DFT results

According to DFT-PBE, RuIn3 (space group P42/mnm) has a cell volume per atom of 23.1 Å³/atom.
At the DFT-r2SCAN level, MnHf3CN3 (space group Pm-3m) (remark: the magnetic order is undecided) shows a net spin moment of 0.56 μB per atom.
According to DFT-HSE06, MgZnO2 (space group I-42d) has a net spin moment of 0.00 μB per atom.
According to DFT-PBE, UCoC2 (space group P4/nmm) has a net spin moment of 0.00 μB per atom.
At the DFT-PBE level, Hf3Pt15Cu2 (space group P4mm) shows a cell volume per atom of 15.8 Å³/atom.
According to DFT-r2SCAN, CsHgF3 (space group P4/mmm) has a formation energy per atom of -2.16 eV/atom.
According to PBEsol+DMFT at 600 K, BaCr2O4 (space group P2_1/m) (double counting: following, kelvin: 600) has a share of the density of states projected onto magnetic ions at the poorer gap edge in dynamical mean-field theory (0 if there is no gap or a wide band sets it) of 80 %.
According to DFT-r2SCAN, LuTiF6 (space group Fm-3m) has a cell volume per atom of 17.2 Å³/atom.
At the DFT-PBE level, RbCaU2S4 (space group R-3m) shows a theoretical band gap of 0.00 eV.
At the r2SCAN+rVV10 level, Ag2La2MgTe5 (space group R3m) shows a formation energy per atom of -1.12 eV/atom.
According to r2SCAN+rVV10, Hg3Au2S4 (space group C2/c) has a net spin moment of 0.00 μB per atom.
At the DFT-r2SCAN level, DyMn6Al6 (space group Imm2) shows a theoretical density of 5.37 g/cm3, an energy relative to competing phases of 30 meV/atom and a density of states at the Fermi level of 0.48 per eV per atom.